At the DFT (r2SCAN) level, cuspidine-type Ga<sub>2</sub>La<sub>4</sub>O<sub>9</sub> shows a density ρ of 5.68 g/cm^3, an energy relative to competing phases of -4 meV atom⁻¹ and a crystal binding energy relative to isolated atoms of 6.35 eV atom⁻¹.
According to DFT (PBEsol), Au<sub>2</sub>Si<sub>2</sub>Y in I4/mmm, no. 139 has a density ρ of 9.94 g/cm^3, an energy relative to competing phases of -21 meV atom⁻¹ and a total density of states (TDOS) at E<sub>F</sub> of 0.24 per eV per atom.